First-principles data

Bi2O2(AsO4) [P21/c] by r²SCAN → V$_{zz}$ at the As nucleus 3.90 ×10²¹ V/m², electric field gradient asymmetry η at the arsenic nucleus 0.86, absolute value of eQV_zz/h at the arsenic nucleus 29.3 MHz, highest nuclear quadrupole resonance frequency of arsenic 16.4 MHz